Calculated properties

| Compound | Case | Functional | Remark | Energy relative to AbC AbbA stacking [meV per unit cell] | Interlayer spacing d (between the facing atomic planes) [Å] |
|---|---|---|---|---|---|
| a bilayer of GaSe-type GaInSe2 (Se-In-Ga-Se from the bottom) on ZrSe2 in AbC CaaC stacking | sites lettered from the bottom, anions in capitals, strained to a common lattice | rev-vdW-DF2 | not checked against measurements; sensitive to the choice of valence shells | 79.52 | 3.633 |